First-principles data

| Crystal | Space group | Functional | Total magnetic moment per atom [μB/atom] |
|---|---|---|---|
| triclinic NbVO4F2 | P1 | r2SCAN+rVV10 | 0.0 |